sodium strontium orthoborate (P2₁/c, No. 14), neutral boron vacancy, relative to the pure elements, supercell of 48 atoms / MACE-MPA-0 (machine-learned potential) / defect formation energy 8.49 eV
Ga₅Al₃P₅As₃ (P1, No. 1), neutral gallium vacancy (site 3 of 5), relative to the pure elements, supercell of 32 atoms / DFT (r2SCAN) / defect formation energy 2.76 eV
anti-CdI2-type CTa₂, neutral boron interstitial, 27-site supercell, μ_Ta at the Ta-rich limit / PET-OMAD-S (machine-learned potential) / defect formation energy -0.17 eV
Au₃VSe₄ (P-43m, No. 215), neutral gold vacancy, relative to the pure elements, supercell of 32 atoms / DFT-PBEsol / defect formation energy -0.10 eV
La4SSe5 (Immm), neutral La vacancy (next to 6 Se), 30-atom cell, from the pure elements / optB88-vdW (remark: doubtful: it includes the strain energy of another functional's geometry) / defect formation energy 8.66 eV
Ba₂TiNbO₆ (P4/mmm, No. 123), neutral niobium interstitial, relative to the pure elements, supercell of 30 atoms / DFT (r2SCAN) (remark: doubtful: two programs disagree under PBEsol) / defect formation energy 7.30 eV
SrCu₁₂ (C2/m, No. 12), neutral copper interstitial, 26-site supercell, μ_Cu at the Cu-rich limit / DFT (r2SCAN) / defect formation energy 1.46 eV
In₂AlAsSb₂ (Pm, No. 6), neutral aluminum vacancy (next to 2 As and 2 Sb), relative to the pure elements, supercell of 24 atoms / hybrid DFT (HSE06) (remark: doubtful: it includes the strain energy of another functional's geometry) / defect formation energy 3.34 eV
Ti2WMoTe8 (Pmm2), neutral Te vacancy (next to 1 Mo and 2 Ti), 24-atom cell, from the pure elements / optB88-vdW (remark: doubtful: it includes the strain energy of another functional's geometry) / defect formation energy 1.40 eV
La₄BiTe₇ (P-4m2, No. 115), neutral bismuth-on-tellurium antisite (site 4 of 5), relative to the pure elements, supercell of 24 atoms / DFT-PBEsol / defect formation energy 1.79 eV
Cu2MnGeSe4 (Pmn21), neutral Ge vacancy, 32-atom cell, from the pure elements / r2SCAN+rVV10 / defect formation energy 2.23 eV
IrCo₂Ni₂Al₅ (P4mm, No. 99), neutral nickel vacancy (next to 8 Al, 2 Co and 4 Ni), relative to the pure elements, supercell of 40 atoms / DFT (r2SCAN) / defect formation energy 1.49 eV
Ni₃ZnSi₂ (P6/mmm, No. 191), neutral silicon vacancy, relative to the pure elements, supercell of 36 atoms / PET-MAD-S 1.6 (machine-learned potential) / defect formation energy 2.69 eV
HfPd₃ (Pm-3m, No. 221), neutral palladium vacancy, 32-site supercell, μ_Hf at the Hf-rich limit / MS-PBEl (remark: doubtful: it includes the strain energy of another functional's geometry) / defect formation energy 1.35 eV
InCdGaF₆ (P312, No. 149), neutral fluorine vacancy, relative to the pure elements, supercell of 27 atoms / DFT (r2SCAN) / defect formation energy 5.16 eV
SrCaGa₄O₈ (Imm2, No. 44), neutral strontium-on-gallium antisite, relative to the pure elements, supercell of 28 atoms / DFT (r2SCAN) / defect formation energy 1.84 eV
BiGaO₃ (P2₁/c, No. 14), neutral gallium vacancy, relative to the pure elements, supercell of 40 atoms / DFT (r2SCAN) / defect formation energy 7.58 eV
BaPbZr₂O₆ (Cm, No. 8), neutral hydrogen interstitial, relative to the pure elements, supercell of 30 atoms / DFT (r2SCAN) / defect formation energy 1.66 eV
ScRhAu₂ (P4/mmm, No. 123), neutral gold-on-scandium antisite, relative to the pure elements, supercell of 32 atoms / DFT-PBEsol / defect formation energy 3.18 eV
Mg₈YZn₄ (C2/m, No. 12), neutral yttrium vacancy, relative to the pure elements, supercell of 52 atoms / DFT (LDA) (remark: doubtful: it includes the strain energy of another functional's geometry) / defect formation energy 2.54 eV
Y₂IrNi₃ (R-3m, No. 166), neutral iridium vacancy, relative to the pure elements, supercell of 24 atoms / SevenNet-0 (machine-learned potential) / defect formation energy 2.20 eV
Pd2NiZn (P4/mmm), neutral Zn-on-Pd antisite, 32-atom cell, from the pure elements / DFT (r2SCAN) / defect formation energy 0.23 eV
Hf₃Co₂Ga₄ (P3, No. 143), neutral hafnium-on-gallium antisite (12-fold site), relative to the pure elements, supercell of 27 atoms / r2SCAN+rVV10 (remark: doubtful: it includes the strain energy of another functional's geometry) / defect formation energy 1.02 eV
CsSnGaF₆ (P1, No. 1), neutral fluorine interstitial, relative to the pure elements, supercell of 27 atoms / DFT-PBEsol / defect formation energy -1.83 eV